Compound & Space group & System & Method & Remark & Result \\
\hline
Zr3O & R-3c & +1% biaxial strain in the (11-20) plane & SevenNet-0 (machine-learned potential) & - & ΔE vs. the undeformed cell 1.451 meV per atom; mean in-plane stress σ$_{∥}$ (positive = tensile) 1.217 GPa \\
monoclinic Si$_{5}$Ge$_{6}$C & Pm, No. 6 & at 1.5 GPa & LDA & - & average DOS within approximately ±0.4 eV of the Fermi level 0.070 states/eV per atom \\
monoclinic Ir$_{7}$Al$_{3}$ & C2/m, No. 12 & - & optB88-vdW & - & average DOS within approximately ±0.2 eV of the Fermi level 0.528 states/eV per atom \\
trigonal TiMoTaSe$_{6}$ & P3m1, No. 156 & - & HSE06 & doubtful: it includes the strain energy of another functional's geometry & E$_{form}$ -0.8 eV per atom \\
hexagonal CaCdOS & P6$_{3}$mc, No. 186 & uniaxial [0001] strain of +1.5% & SCAN & - & hole effective mass m$_{h}$* harmonically averaged over directions 0.557 m0 \\
tetragonal BeCdGeO$_{4}$ & I$\bar{4}$, No. 82 & - & r2SCAN & - & average volume per atom 12 Å3/atom \\
Sc4CAs2 & I4/mmm & - & PBEsol & - & calculated E$_{gap}$ 0.0 eV \\
hexagonal BaSn & P6$_{3}$/mmc, No. 194 & - & r2SCAN & doubtful & average DOS within approximately ±0.2 eV of the Fermi level 0.937 states/eV per atom; average electron speed at the Fermi level 4.393 10⁵ m/s \\
Ba5SrTi4O14 & Amm2 & at 4.5 GPa & r2SCAN-L & - & calculated smallest valence-to-conduction band gap at the same k-point 2.087 eV \\
monoclinic Ga$_{3}$Al$_{2}$N$_{4}$Sb & Cm, No. 8 & biaxially strained by +3% in the (001) plane & PBEsol & - & distance from nitrogen to the furthest atom in its first coordination sphere 2.053 Å; strain along the (001) plane normal -3.371 % \\
cubic Nb$_{3}$Se & Pm$\bar{3}$n, No. 223 & - & r2SCAN+rVV10 & - & average volume per atom 17 Å3/atom \\
monoclinic WTaSSe$_{3}$ & C2/m, No. 12 & - & r2SCAN+D3(BJ) & - & average DOS within approximately ±0.4 eV of the Fermi level 0.462 states/eV per atom \\
Ni6Au2Sn4BiSb & P1 & - & N12 & - & average DOS within approximately ±0.4 eV of the Fermi level 0.494 states/eV per atom \\
CH3SiNO & Pnma & at 4 GPa & HSE06+D3(BJ) & - & calculated smallest valence-to-conduction band gap at the same k-point 6.809 eV \\
tetragonal Hf$_{5}$AlRh$_{4}$ & P4/mmm, No. 123 & at 3 GPa & r2SCAN & - & volume strain ε$_{V}$ -1.821 % \\
Hf2NbS3Te3 & P3m1 & - & HSE12 & - & calculated E$_{gap}$ 0.0 eV \\
C18H10Te2 & P21/c & - & r2SCAN+D3(BJ) & - & hole effective mass m$_{h}$* harmonically averaged over directions 2.340 m0 \\
Na2InBS4 & I-4 & - & WC & - & conduction-band effective mass 0.34 m0 \\
orthorhombic Sr$_{2}$AuIn & Amm2, No. 38 & - & PBEsol & - & transverse elastic wave velocity in the polycrystal 1.393 km s⁻¹; θ$_{D}$ from elastic constants 147.4 K \\
δ-SnAu & - & - & r2SCAN & - & θ$_{D}$ from elastic constants 167.8 K \\
monoclinic Hf$_{2}$TiPd$_{2}$Ni$_{2}$Sb$_{4}$ & Pm, No. 6 & at 16 GPa & BLYP & - & calculated E$_{gap}$ 0.0 eV \\
tetragonal NiCuZn$_{2}$Se$_{4}$ & I$\bar{4}$2m, No. 121 & - & LDA & - & average DOS within approximately ±0.2 eV of the Fermi level 0.635 states/eV per atom \\
tetragonal Rh$_{3}$Ni$_{3}$Ru$_{2}$Al$_{8}$ & P4mm, No. 99 & - & LDA & - & average DOS within approximately ±0.4 eV of the Fermi level 0.310 states/eV per atom \\
ScBi2Se4 & R-3m & - & rVV10 & without LO-TO splitting & maximum zone-center phonon frequency (no LO-TO splitting) 247 cm^-1 \\